First-principles data

Q: What does PBEsol+U give for the (100) surface of CuNb2O6 (P-1) (14.6 Å film) (remark: not the ground state)?
A: The IP is 6.55 eV.